According to vdW-DF-cx, a (100) slab of HfNbAg (thickness ≈ 8 Å, Au substituted for the outermost Ag) has a work function φ of 3.4 eV.
According to HISS, tetragonal Ni₆SiS₂(1 0 0) (space group I4mm) (film thickness 3.5 Å) has a calculated E_gap of 0.0 eV.
According to DFT-PBEsol, tetragonal SrPt₂GaGe (space group P4/nmm) has a heat of formation of -0.8 eV per atom.
According to DFT-PBEsol, Bi_{Te} in rhombohedral CsLaTe₂ (space group R-3m) (1 out of 14) has a total spin moment per cell of 1 Bohr magnetons and a max. atomic spin moment ms of 0.387 Bohr magnetons.
At the DFT (r2SCAN) level, Si_{N} (site 4 of 5) in orthorhombic ordered Sc₀.₇₅Ga₀.₂₅N (space group Pmmm) (6.25% Si doping) (remark: doubtful) shows a total spin moment per cell of 0.200 Bohr magnetons and a max. atomic spin moment ms of 0.062 Bohr magnetons.
At the hybrid DFT (HSE06) level, Bi_{Nb} in beta-Nb₂C (1 out of 18) shows a D(E) averaged from about 0.4 eV below to about 0.4 eV above EF of 0.347 states/eV per atom.
At the DFT (r2SCAN) level, a (001) slab of Pd₂AuCu₂ (~9 Å thick ({110} of the parent tetragonal lattice), outermost Pd replaced by Ni) (remark: doubtful) shows a work function φ of 4.3 eV.
At the DFT-PBEsol level, W2V4O11N (space group Cm) shows a D(E) averaged from about 0.4 eV below to about 0.4 eV above EF of 0.517 states/eV per atom, a spin polarization around the Fermi energy of 57.22 % and a max. atomic spin moment ms of 1.260 Bohr magnetons.
According to MACE-MPA-0 (machine-learned potential), cubic TiMnFeAl (space group F-43m) has a Hill-averaged shear modulus GH of 95.97 GPa, a polycrystalline Young's modulus (Hill) of 237.7 GPa, an elastic stiffness c11 of 247.1 GPa, an elastic stiffness c12 of 103.8 GPa, an elastic stiffness c44 of 116.8 GPa and a polycrystalline Poisson's ratio ν (Hill average) of 0.238.
At the mBEEF level, cubic Ti₃Te(1 1 1) (space group Pm-3m) (film thickness 9.4 Å) (remark: doubtful: it includes the strain energy of another functional's geometry) shows a γ_surf of 1.3 J m⁻².
According to hybrid DFT (HSE06), Al substituting for Si (site 2 of 4) in SnSi2 (space group P2/m) (1 in 16) has a calculated max. energy gap near EF of 0.401 eV and a calculated energy of the lowest unoccupied state relative to the highest occupied state of 0.000 eV.
At the r2SCAN+rVV10 level, orthorhombic Ti₂Co₃Al(1 0 0) (space group Cmmm) (film thickness 8.2 Å) (remark: doubtful: it includes the strain energy of another functional's geometry) shows a γ_surf of 2.6 J m⁻².